- Ba$_2$Si (barium silicide) in Pnma, (0 0 1) surface plane, 19.9 Å film: r2SCAN+D3(BJ) surface formation energy 0.55 J/m²